formula & functional & remark & κ_AF at 600 K [W m-1 K-1] \\
\hline
Ge-Se-Te-As glass (28 at.% Se, 28 at.% Te and 12 at.% As, balance Ge) & r2SCAN+rVV10 & a learned potential made the glass; this method failed its lab check; its conductivities tend to be low & 0.144 \\